| Formula | Symmetry | Case | Method | Remark | Result |
|---|---|---|---|---|---|
| C (carbon) | Fd-3m | Al substitutional (AlC), charge 0, spin 1/2, about C3v symmetry, nucleus: C with 3 C at 1.50 to 1.52 Å and 1 Al at 1.77 Å, 2.92 Å from the atom with the most spin, mean of 3 alike | DD-PBE0 on HSE06 geometries | - | ¹³C Fermi contact term a 2.63 MHz; dipolar ¹³C hyperfine coupling constant T (A∥ = a_iso + 2T) 4.52 MHz; local spin population from Voronoi analysis 0.032 electrons |
| 4H-SiC | P63mc | vacancy of C next to a vacancy of Si, 4H polytype, charge -1, spin 1/2, on the quasi-cubic site of C and the quasi-cubic site of Si, about Cs symmetry, nucleus: C with 3 Si at 1.82 to 1.84 Å, with the most spin | r2SCAN on HSE06 geometries | in a test radical the isotropic part was over 25% off the all-electron value | ¹³C Fermi contact term a 152 MHz; dipolar ¹³C hyperfine coupling constant T (A∥ = a_iso + 2T) 54.4 MHz |